| crystal | system | functional | remark | result |
|---|---|---|---|---|
| amorphous SiO2 with 4.1×10¹⁴ OH/cm² | reaction O-H* + Ir(MeCp)(chd) → O-Ir(chd)* + MeCpH (Ir(MeCp)(chd) = (1,3-cyclohexadiene)(methylcyclopentadienyl)iridium), surface cell area 1.45 nm² | r²SCAN+rVV10 | this method missed its lab check on barriers; a lower path may exist; one patch of a glass that a learned potential made; the slab has a lower form | reaction barrier from the adsorbed state 1.87 eV; ΔETS (vs. separated reactants) 0.73 eV |
| amorphous HfO2 with 6.7 OH per nm² | reaction O-H* + ZrCl4 → O-ZrCl3* + HCl at a full inhibitor layer of butanethiol (bound by BuSH + OH* → C4H9S* + H2O; 3.3 per nm²), less one molecule per cell,, 1.19 nm² cell, gas at 10 Pa | transition-state theory on r²SCAN+rVV10 | not checked against measurements; an unconfirmed saddle; one patch of a glass that a learned potential made; with estimated vibrations | activation energy of the reaction from the adsorbed state, from the local Arrhenius slope at 250 °C 0.97 eV; log10 of the attempt frequency for reaction from the adsorbed state in s⁻¹ at 250 °C 13.1; base-10 logarithm of the unimolecular rate constant from the adsorbed state in s⁻¹ at 250 °C 3.7; lg(k_rev/s⁻¹), T = 250 °C 12.6; log10 of the reactive uptake coefficient at 250 °C -0.1 |
| clean tungsten (110) surface | inhibitor layer of (dimethylamino)dimethyl(3,3,3-trifluoropropyl)silane (bound by SiMe2(C2H4CF3)(NMe2) → SiC6H13NF3* + CH3*), surface cell area 1.48 nm² | rev-vdW-DF2//r²SCAN+rVV10 | r2SCAN+rVV10 missed its lab check on layers' densities and losses; this form may be reached only by further steps | differential reaction energy per molecule between coverages of 0 and 0.7 nm⁻² -2.64 eV |
| bare TiN(100) surface | trimethylindium adsorbed on a full inhibitor layer of butanethiol (bound by BuSH → C4H9S* + ½ H2; 5.6 per nm²), less one molecule per cell,, surface cell area 1.78 nm² | transition-state theory on optB88-vdW//r²SCAN+rVV10 | not checked against measurements; its electronic state is in doubt; the reference layer relaxed to a lower form; with estimated vibrations | log10 of the rate constant for non-dissociative desorption in s⁻¹ at 150 °C 10.9; log10 of the rate constant for non-dissociative desorption in s⁻¹ at 250 °C 11.9; log10 of the rate constant for non-dissociative desorption in s⁻¹ at 350 °C 12.6 |